orthorhombic Al$_4$P$_2$AsSb [Pmm2]
functional: DFT-HSE06
formation enthalpy: -0.6 eV atom⁻¹

monoclinic SrCaSb$_2$As$_2$ [Pm]
functional: TM
remark: doubtful: it includes the strain energy of another functional's geometry
formation enthalpy: -0.8 eV atom⁻¹